Simulation summary

## NaHS (R3m, No. 160)
DFT-HSE06 results
calculated band gap: 4.48 eV

## HgSnP2Se6 (P-1, No. 2)
r²SCANh results
calculated band gap: 2.13 eV

## LaCdAsI2 (R3m, No. 160)
r²SCAN+rVV10 results
calculated band gap: 0.94 eV

## magnesium cadmium arsenide Mg2CdAs2 (I-42d, No. 122)
DFT-HSE06 results
calculated band gap: 1.36 eV

## NaSb3O4I2 (P1, No. 1)
G0W0 with spin-orbit coupling results
calculated band gap: 3.17 eV

## radium rhodium boride Ra2Rh5B4 (Fmmm, No. 69)
DFT-r2SCAN results
calculated band gap: 0.00 eV

## baddeleyite-type ScOF
DFT-HSE06 results
calculated band gap: 6.40 eV

## silver scandium sulfide AgScS2 (P63mc, No. 186)
G0W0 with spin-orbit coupling results
calculated band gap: 2.26 eV

## NaBBr4 (I-42m, No. 121)
DFT-r2SCAN results
calculated band gap: 4.52 eV

## Hg6(PF6)Te4F3 (R3)
DFT-HSE06 results
calculated band gap: 3.60 eV

## ThHfTe4I4 (C2, No. 5)
DFT-HSE06 results
calculated band gap: 1.32 eV

## Ge2OF2 (C2/m, No. 12)
DFT-HSE06 results
calculated band gap: 4.19 eV

## SrBiO2Br (Cmcm)
DD-r²SCANH with spin-orbit coupling results
calculated band gap: 5.04 eV

## SrB2C2 (I4/mcm)
DFT-HSE06 results
calculated band gap: 0.86 eV

## Ca2BCF3 (Pcca)
DFT-HSE06 results
calculated band gap: 1.71 eV

## Hg2NbOF5 (P1, No. 1)
DFT-HSE06 results
calculated band gap: 4.14 eV

## Cs4SnSiP4 (C2, No. 5)
an optimally tuned hybrid with spin-orbit coupling results
calculated band gap: 2.21 eV

## Cd5Se4I2 (Pm)
optB86b-vdW results
calculated band gap: 0.70 eV

## NaCaBO3 (P63/m, No. 176)
DFT-r2SCAN results
calculated band gap: 3.92 eV

## Cs2CaHfO4 (I-4)
DFT-HSE06 results
calculated band gap: 4.84 eV

## TcO3F (P21/c)
DFT-HSE06 results
calculated band gap: 3.87 eV

## niobium bromide NbBr4 (C2/m, No. 12)
DFT-HSE06 results
calculated band gap: 1.79 eV

## Tl2FeIF4 (Amm2)
DFT-HSE06 results
calculated band gap: 1.31 eV

## Nb12AlGe2Sb (Fm-3, No. 202)
DFT-PBEsol results
calculated band gap: 0.00 eV